Simulation summary

ZnCu [P4mm] was studied in DFT (PBEsol) (remark: doubtful), where its density of states within about 0.2 eV of the Fermi level equals 0.239 states/eV per atom.
Within AM05, Zr3Ag [Pm-3m] (-0.5% biaxial strain in the (001) plane) is found to have a density of states within about 0.2 eV of the Fermi level of 1.302 states/eV per atom, a mean Fermi velocity of 2.824 10⁵ m/s, an energy relative to the unstrained cell of 0.255 meV/atom and a mean in-plane stress, positive in tension of -0.512 GPa.
ordered W0.5Mo0.5PCl [P-6m2] was studied in rSCAN, where its density of states within about 0.2 eV of the Fermi level equals 0.633 states/eV per atom.
Within r2SCAN meta-GGA, TiTaCu6 [Pmm2] is found to have a density of states within about 0.2 eV of the Fermi level of 0.449 states/eV per atom.
Within vdW-DF-C09, tetragonal CrB ([110], [001] shear strain component = +4.5%) is found to have a density of states within about 0.2 eV of the Fermi level of 0.534 states/eV per atom.
Within r2SCAN meta-GGA, RuWO5 [Amm2] (+2.25% equibiaxial strain in (010), other strain components zero) is found to have a density of states within about 0.2 eV of the Fermi level of 0.284 states/eV per atom, an energy relative to the unstrained cell of 21.83 meV/atom and a mean in-plane stress, positive in tension of 11.80 GPa.
Within DFT-LDA, Cd7Sn [P4/mmm] ([001], [100] shear strain component = +4.5%) is found to have a density of states within about 0.2 eV of the Fermi level of 0.324 states/eV per atom and a shear stress of -0.148 GPa.
K4PbP2 [R-3m] was studied in r2SCAN+SOC, where its density of states within about 0.2 eV of the Fermi level equals 0.881 states/eV per atom.
Within DFT (PBE), WMo2 [Fmmm] (-0.75% biaxial strain parallel to (001)) is found to have a density of states within about 0.2 eV of the Fermi level of 0.546 states/eV per atom, a mean Fermi velocity of 7.635 10⁵ m/s, an energy relative to the unstrained cell of 2.734 meV/atom and a mean in-plane stress, positive in tension of -3.538 GPa.
Nb3V2CN4 [Amm2] (+4.5% biaxial strain parallel to (010)) was studied in DFT (PBEsol), where its density of states within about 0.2 eV of the Fermi level equals 0.417 states/eV per atom, its energy relative to the unstrained cell equals 83.12 meV/atom and its mean in-plane stress, positive in tension equals 28.45 GPa.
Sb [Pm-3m] was studied in WC (remark: doubtful), where its density of states within about 0.2 eV of the Fermi level equals 0.502 states/eV per atom and its mean Fermi velocity equals 15.90 10⁵ m/s.
Within r2SCAN+D3(BJ), Sn2S3Se [P3m1] (at 1.5 GPa) (remark: doubtful) is found to have a density of states within about 0.2 eV of the Fermi level of 0.125 states/eV per atom.
Within DFT (PBEsol), WNbCN [P-6m2] is found to have a density of states within about 0.2 eV of the Fermi level of 0.453 states/eV per atom and a mean Fermi velocity of 5.084 10⁵ m/s.
Within LDA (VWN), ordered Pt2Ge0.5Si0.5 [C2/m] (at p = 6 GPa) is found to have a density of states within about 0.2 eV of the Fermi level of 0.244 states/eV per atom.
hcp Co (-4.5% biaxial strain parallel to (0001)) was studied in r2SCAN meta-GGA, where its density of states within about 0.2 eV of the Fermi level equals 0.808 states/eV per atom, its mean Fermi velocity equals 3.885 10⁵ m/s, its spin polarisation near the Fermi level equals -72.14 % and its largest spin moment on one atom equals 1.922 μB. Experimentally, unstrained Co (P63/mmc) has an ordered moment of 1.72 μB (for Co, 0 K, neutron diffraction).
Sr2TiRuO6 [P4/mmm] (at 2 GPa) was studied in DFT (PBE) (remark: doubtful), where its density of states within about 0.2 eV of the Fermi level equals 0.363 states/eV per atom, its spin polarisation near the Fermi level equals 5.42 % and its largest spin moment on one atom equals 0.100 μB.
rock-salt HfC [Fm-3m] (+1% biaxial strain parallel to (001)) was studied in PBE+SOC, where its density of states within about 0.2 eV of the Fermi level equals 0.136 states/eV per atom.
Within DFT (PBEsol), WS3 [Pm-3m] is found to have a density of states within about 0.2 eV of the Fermi level of 0.622 states/eV per atom and a mean Fermi velocity of 5.416 10⁵ m/s.
AgGaAl [R-3m] was studied in DFT (PBEsol), where its density of states within about 0.2 eV of the Fermi level equals 0.315 states/eV per atom.
Within DFT-LDA, Ti2NiCu [P21/m] is found to have a density of states within about 0.2 eV of the Fermi level of 0.671 states/eV per atom.
Within DFT (PBE), Cu2ZrP2 [P-3m1] (+1.6% biaxial strain parallel to (0001)) is found to have a density of states within about 0.2 eV of the Fermi level of 0.134 states/eV per atom, an energy relative to the unstrained cell of 6.005 meV/atom and a mean in-plane stress, positive in tension of 3.917 GPa.
Within DFT-LDA, NdGeSi [Imma] (-1.5% biaxial strain parallel to (001)) (remark: doubtful) is found to have a density of states within about 0.2 eV of the Fermi level of 4.129 states/eV per atom and a spin polarisation near the Fermi level of 88.93 %.
KLaHfNbO6 [F-43m] (at 2.5 GPa) was studied in optB88-vdW, where its density of states within about 0.2 eV of the Fermi level equals 0.226 states/eV per atom.
Within DFT (PBEsol), Hf2ZrC2N [P-3m1] is found to have a density of states within about 0.2 eV of the Fermi level of 0.165 states/eV per atom, a Drude plasma energy (mean over directions) of 5.294 eV, a Drude plasma energy (in the basal plane) of 5.773 eV, a Drude plasma energy (along c) of 4.173 eV, a resistivity times mean free path, ρλ (mean over directions) of 15.67 10⁻¹⁶ Ω m² and a resistivity times mean free path, ρλ (in the basal plane) of 13.20 10⁻¹⁶ Ω m².